Simulation summary

crystal  space group  case  method  remark  result  expt.
L11 CuNi  -  -2% biaxial strain in the (0001) plane  DFT (LDA)  -  average v_F 3.831 10⁵ m/s; maximum site-projected spin moment 0.000 Bohr magnetons  -
1T-NbTe2  P-3m1  -  PBE+D3(BJ)  doubtful  average v_F 4.552 10⁵ m/s  -
omega-Nb  #191  -  LDA (VWN)  -  average v_F 4.636 10⁵ m/s  -
hexagonal ZrN  #194  -  DFT-PBEsol  doubtful  average v_F 4.612 10⁵ m/s  -
trigonal MoTiN2  #164  -  DFT-PBE  -  average v_F 3.586 10⁵ m/s  -
orthorhombic MoWN2  #25  +2% uniaxial strain along [100]  DFT (LDA)  -  average v_F 5.122 10⁵ m/s  -
L12 In3Y  -  -  WC  doubtful  average v_F 6.476 10⁵ m/s  -
hexagonal ZrTe  #187  +0.75% biaxial strain in the (0001) plane  DFT (LDA)  -  average v_F 2.855 10⁵ m/s; elastic strain energy 1.141 meV atom⁻¹; average of the two in-plane principal stresses (tension taken as positive) 0.976 GPa  -
tetragonal Pd2GeSi  #123  at 8 GPa  DFT-PBEsol  doubtful  average v_F 7.304 10⁵ m/s  -
trigonal AlPdAg2  #156  at 2.5 GPa  DFT-r2SCAN  doubtful  average v_F 7.898 10⁵ m/s  -
cubic ZnAu3  #221  on the lattice of Au3Cd  DFT-PBEsol  doubtful  average v_F 9.841 10⁵ m/s  -
hexagonal MnS  #194  at 3 GPa  DFT (LDA)  doubtful  average v_F 1.953 10⁵ m/s  -
AuZn3  R-3m  -  DFT-PBE  doubtful  average v_F 10.82 10⁵ m/s  -
SiSn  Pm-3m  -  DFT-PBE  -  average v_F 13.69 10⁵ m/s  -
L12 NiAu3  #221  -  DFT-PBEsol  -  average v_F 4.714 10⁵ m/s  -
rhombohedral TiNaNBr  #160  +3% biaxial strain in the (0001) plane  optB86b-vdW  -  average v_F 1.476 10⁵ m/s; maximum site-projected spin moment 0.822 Bohr magnetons; elastic strain energy 18.35 meV atom⁻¹; average of the two in-plane principal stresses (tension taken as positive) 5.913 GPa  -
hexagonal BiSn  #194  -  DFT-PBEsol  doubtful  average v_F 6.895 10⁵ m/s  -
hexagonal Ag3Sb  #187  -  vdW-DF2  doubtful  average v_F 8.958 10⁵ m/s  -
trigonal InCu3  #164  at 6 GPa  PW91  -  average v_F 8.586 10⁵ m/s  -
cubic CdSe  #225  -  DFT-PBE  -  average v_F 4.086 10⁵ m/s; arithmetic mean of the Voigt and Reuss shear moduli 27.45 GPa; E_Hill 71.61 GPa; c11 104.0 GPa; c12 39.52 GPa; c44 24.64 GPa  CdSe (P63mc): shear modulus = 15.3 GPa, Young's modulus = 50 GPa
hexagonal GeZrN2  #187  -  DFT-PBE  -  average v_F 2.526 10⁵ m/s  -
hexagonal HfN  #194  -  DFT-PBEsol  doubtful  average v_F 5.088 10⁵ m/s  -
tetragonal GaInS2  #123  -  WC  doubtful  average v_F 8.066 10⁵ m/s  -
SrPb3  Pm-3m  +1% biaxial strain in the (111) plane  SCAN  doubtful  average v_F 5.442 10⁵ m/s  -
LiRuCd2  Fm-3m  -  DFT-r2SCAN  -  average v_F 4.657 10⁵ m/s  -
cubic SnAuInLi  #216  -  BLYP  doubtful  average v_F 8.585 10⁵ m/s  -
fluorite-type Sn2Pt  #225  -  DFT-PBE  doubtful  average v_F 8.879 10⁵ m/s  -
InGaNSb  R3m  -  DFT-PBEsol  doubtful  average v_F 4.115 10⁵ m/s  -
Li2ScTa  Pmm2  +0.75% uniaxial strain along [100]  vdW-DF2  -  average v_F 2.838 10⁵ m/s; elastic strain energy 0.354 meV atom⁻¹; uniaxial stress (tension positive) 0.626 GPa  -
cubic CuTa  #221  -  DFT (LDA)  -  average v_F 3.851 10⁵ m/s  -
epsilon-TiH2  I4/mmm  -  DFT (LDA)  doubtful  average v_F 2.180 10⁵ m/s  -
RuCoAl2  Fm-3m  -  WC  -  average v_F 4.523 10⁵ m/s  -